* CdSn₂S₃ in Imm2, atomically thin sheet, 1 layer: HSE06 hybrid DFT electron affinity 3.10 eV
* SrPdAuSn₂ in Cmme: r2SCAN meta-GGA lattice constant a 6.635 Å, lattice constant b 6.669 Å, lattice constant c 10.87 Å
* Ca2Cu3ZnGa4 in P-4m2, neutral Ca-on-Ga antisite (site 2 of 3), 30-atom cell: HISS density of states within about 0.4 eV of the Fermi level 0.319 states/eV per atom
* VGeO₄ in I4₁md: WC magnetic moment 0.17 μB per atom